Simulation summary

beryllium selenide in #216 / DFT-r2SCAN / Bader charge of Se (on the site beside 4 Be): -1.62 e / Bader charge of Be (on the site beside 4 Se): 1.62 e
zinc-blende ZnSe, selenium-on-zinc antisite (Se(Zn)), q = 0 / DFT-r2SCAN / Bader charge of Se (one atom 0.0 Å from the defect's centre): 0.11 e / Bader charge of Se (mean over 3 atoms 2.6 Å from the defect's centre): -0.60 e / Bader charge of Se (one atom 3.3 Å from the defect's centre): -0.77 e / Bader charge of Zn (mean over 3 atoms 3.5 Å from the defect's centre): 0.81 e / Bader charge of Se (mean over 3 atoms 4.0 Å from the defect's centre): -0.80 e / Bader charge of Zn (mean over 5 atoms 4.2 Å from the defect's centre): 0.80 e